First-principles data

Q: What does HSE give for NaSnSbTe<sub>3</sub> (P3m1, No. 156)?
A: The computed E<sub>g</sub> (direct) is 0.75 eV, the computed band-gap energy (incl. SOC) is 0.47 eV and the computed lowest direct bandgap including spin-orbit interaction is 0.48 eV.

Q: What does r²SCAN give for CaCuSn<sub>2</sub> (P2<sub>1</sub>/m, No. 11)?
A: The mean atomic volume is 24 Å³ per atom.

Q: What does r²SCAN give for IrCu<sub>4</sub>Zn<sub>5</sub> (P4/mmm, No. 123)?
A: The Ir 5d partial density of states at the Fermi level per eV per Ir atom is 0.42, the Cu 3d partial density of states at the Fermi level per eV per Cu atom is 0.068 and the Zn 3d partial density of states at the Fermi level per eV per Zn atom is 0.010.

Q: What does r²SCAN give for Ti<sub>2</sub>MoNi (P4/mmm, No. 123)?
A: The Mo NQCC (absolute value) is 4.32 MHz, the highest Mo NQR frequency is 1.30 MHz, the Ni-site V<sub>zz</sub> is 3.39 ×10²¹ V/m², the asymmetry parameter of the electric field gradient at Ni is 0.00, the Ni NQCC (absolute value) is 13.3 MHz and the highest Ni NQR frequency is 6.63 MHz.

Task: estimate the r²SCAN+U shifted to the HSE06 gap result for BaBiCoO<sub>4</sub> (P-1, No. 2).
Answer: index of refraction at 589 nm for light polarized 45° from the c-axis 1.97, refractive index at 589 nm in a direction 24° from the a axis 2.04 and n(589 nm) at 33° from the b axis 2.14

Q: What does r²SCAN give for ScHf2Ni4Ge2Si2 (Immm)?
A: The Ge-site V<sub>zz</sub> is 8.47 ×10²¹ V/m², the asymmetry parameter of the electric field gradient at Ge is 0.01, the Ge NQCC (absolute value) is 40.1 MHz, the highest Ge NQR frequency is 6.69 MHz, the Si-site V<sub>zz</sub> is -2.16 ×10²¹ V/m² and the asymmetry parameter of the electric field gradient at Si is 0.01.

Q: What does r²SCAN+U shifted to the HSE06 gap give for PbCo(SeO<sub>3</sub>)<sub>2</sub> (Pna2<sub>1</sub>, No. 33)?
A: The index of refraction for a-polarized light (589 nm) is 2.05, the n (E ∥ b, λ = 589 nm) is 2.11 and the refractive index along the c axis at 589 nm is 2.17.

Task: estimate the r²SCAN result for Mg<sub>4</sub>ZrZn<sub>5</sub> (P4/mmm, No. 123).
Answer: volume-specific absorption cross-section σ<sub>abs</sub>/V of a small sphere in H₂O (400–700 nm) 11 μm²/μm³ and volume-specific absorption cross-section σ<sub>abs</sub>/V of a small sphere in H₂O (700–1350 nm) 2.4 μm²/μm³